Simulation summary

Task: estimate the PBEsol result for orthorhombic Au<sub>3</sub>Cu<sub>5</sub> in Cmmm.
Answer: volume 14 Å³/atom

Task: estimate the PBEsol result for orthorhombic ordered Mg<sub>0.5</sub>Zn<sub>0.5</sub>SiO<sub>3</sub> in I222.
Answer: energy of formation -2.6 eV/atom